Within r2SCAN+rVV10, a free-standing (011) film of 8 cation layers cut from polar orthorhombic (Pca21) ZrO2 (polar axis c, with 1 NH3 taken up on each face per 38 Å² cell) (remark: not checked against measurements; it may have no barrier to the lower form; only metastable) is found to have a mean M–(μ_1-NH₂) distance on the P− side of 2.05 angstrom, an average Bader charge of NH₂ coordinated to 1 cation on the negatively polarized surface of -0.58 e, a mean cation–O bond length for 2-coordinate O on the negatively polarized surface of 2.03 angstrom, an average Bader charge of O bonded to 2 cations at the negative polar face of -1.27 e, a mean cation–O bond length for 3-coordinate O on the negatively polarized surface of 2.11 angstrom and an average Bader charge of O bonded to 3 cations at the negative polar face of -1.31 e.